potassium tin selenide (K2SnSe3) [P21/c, No. 14] by Pollmann-Büttner model on r2SCAN+rVV10, with the ions' screening → direct exciton binding energy including phonon screening 0.1306 eV, direct exciton radius aX (lattice polarisation included) 8.7 Å